Simulation summary

formula & space group & system & functional & theoretical energy gap [eV] & lab value \\
\hline
3C-SiC & F4̄3m & (110) surface plane, H-capped slab of thickness 10.8 Å & HSE06@PBE & 2.76 & bulk SiC (3C, F-43m): band gap 2.39 eV (298 K) \\
K₅SrCaP₃ & I4̄m2 & - & HSE03 & 0.86 & - \\